Computed values

HSE06 hybrid DFT run on RbNiInCl6 [P312], (11-20) surface, 6.3 Å film finished: largest spin moment on one atom = 1.704 μB